r²SCAN predicts that CoNi3 [Cmmm] (-2% equibiaxial strain in (001)) has a net magnetization of 0.99 μB/atom. Experimentally, unstrained Co0.25Ni0.75 (alloy, Fm-3m) has a saturation moment per atom of 0.89 μB.